At the RPBE at r2SCAN's lattice level, B on Si's site next to interstitial H in 4H-SiC (P63mc) (4H polytype, charge 0, C3v symmetry) shows a H–C bond length at the defect (96-site supercell, single k-point) of 1.097 Å and a B–H bond length at the defect (96-site supercell, single k-point) of 1.544 Å. At the r2SCAN meta-GGA level, a pair made of substitutional Be and a H interstitial in cubic diamond (C) (charge -1, Cs symmetry) shows a H–C bond length at the defect of 1.124 Å, a Be–H bond length at the defect of 1.219 Å and a total spin magnetic moment of 0 μ_B. According to PBEsol at r2SCAN's lattice, a pair made of a substitutional C impurity at the O site and a H interstitial in monoclinic HfO2 (P2_1/c) (charge +1, at a 3-fold site of O, C1 symmetry) has a H–C bond length at the defect of 1.102 Å.